compound	space group	functional	frequency of the highest optical mode at Γ in the computed cell [cm⁻¹]
MnRh	Pmma	PET-OMat-S (machine-learned potential)	291.7